Calculated properties

[PBEsol on r²SCAN geometries] tungsten carbide (P6̄m2, #187), dissolved Au, rich limits set by the pure elements or spontaneous vacancies, ignoring other compounds (remark: the same calculation in r2SCAN missed its lab check; this route is in doubt): W-rich equilibrium activation enthalpy of diffusion via V_C, with its most stable site as the zero of energy = 9.03 eV, Q (V_C mechanism, equilibrium, C-rich, from the most stable site) = 10.50 eV
[PBEsol on r²SCAN geometries] zirconium monocarbide (Fm3̄m, #225), dissolved Ir, rich limits set by the pure elements or spontaneous vacancies, ignoring other compounds (remark: the same calculation in r2SCAN missed its lab check): Zr-rich equilibrium activation enthalpy of diffusion via V_C, with its most stable site as the zero of energy = 2.70 eV, Q (V_C mechanism, equilibrium, C-rich, from the most stable site) = 5.61 eV